Simulation summary

When NiGa2Se4 (P-42m) is calculated with DFT-r2SCAN, the ΔHf is -0.54 eV/atom.
We ran MS-B86bl on ScSrBaAsO₆ (F-43m, cubic) and found that its ΔHf is -2.51 eV/atom.
When ZnMgS₂ (R-3m, rhombohedral) is calculated with r²SCAN+D3(BJ), the ΔHf is -1.06 eV/atom.
When Pb₂F₂ClBr (P4mm, tetragonal) is calculated with DFT-PBEsol, the ΔHf is -1.78 eV/atom.
When SnHgPb₂Te₄ (P4mm, tetragonal) is calculated with DFT-PBEsol, the ΔHf is -0.25 eV/atom.
We ran r²SCAN+rVV10 on MnSr₂I₆ (P-31m, trigonal) and found that its ΔHf is -1.81 eV/atom.
When PdAg₂Mg₆ (P-3m1, trigonal) is calculated with r²SCAN+SOC, the ΔHf is -0.25 eV/atom.
When Ti3TaN (Pm-3m) is calculated with MS2 (remark: doubtful: it includes the strain energy of another functional's geometry), the ΔHf is -0.75 eV/atom.
We ran DFT-PBEsol on In₃NiCu (P3m1, trigonal) and found that its ΔHf is -0.10 eV/atom.
We ran vdW-DF-cx on Ta6CN5 (P-6m2) (remark: doubtful: it includes the strain energy of another functional's geometry) and found that its ΔHf is -1.39 eV/atom.
We ran PBEsol+D3 on Au₃SbSe₄ (I-42m, tetragonal) (remark: doubtful: it includes the strain energy of another functional's geometry) and found that its ΔHf is 0.12 eV/atom.
When Sr2Cu2MgO2S2 (I4/mmm) is calculated with DFT-PBEsol, the ΔHf is -1.79 eV/atom.
When Ca₃AsBrCl₂ (P4/mmm, tetragonal) is calculated with DFT-HSE06, the ΔHf is -2.09 eV/atom.
We ran DFT-PBEsol on Ga₂InSb₃ (Imm2, orthorhombic) and found that its ΔHf is -0.10 eV/atom.
When AuZrMgLi (F-43m, cubic) is calculated with DFT-r2SCAN, the ΔHf is -0.45 eV/atom.
When GaPt₃Ba₂ (Pmm2, orthorhombic) is calculated with DFT-HSE06, the ΔHf is -0.82 eV/atom.
We ran r²SCAN+rVV10 on Tl₃YAc₂Te₆ (C2/m, monoclinic) (remark: doubtful: it includes the strain energy of another functional's geometry) and found that its ΔHf is -1.29 eV/atom.
When Cu2FeBr4 (I-42m) is calculated with DFT-r2SCAN, the ΔHf is -0.60 eV/atom.
We ran DFT-r2SCAN on InPtZr (F-43m, cubic) and found that its ΔHf is -0.86 eV/atom.
We ran DFT-r2SCAN on Ag₂AuMg₄ (R-3m, rhombohedral) and found that its ΔHf is -0.27 eV/atom.
We ran DFT-r2SCAN on AgLi₃Pd₄Zr₄ (Imm2, orthorhombic) and found that its ΔHf is -0.36 eV/atom.
We ran DFT-PBEsol on AgNi3Al4 (Cmmm) and found that its ΔHf is -0.51 eV/atom.
We ran LAK on Al₃Ga₂N₅ (R3m, rhombohedral) (remark: doubtful: it includes the strain energy of another functional's geometry) and found that its ΔHf is -1.22 eV/atom.
We ran PET-OMat-S (machine-learned potential) on HgMg3S2Te2 (R3m) and found that its ΔHf is -0.88 eV/atom.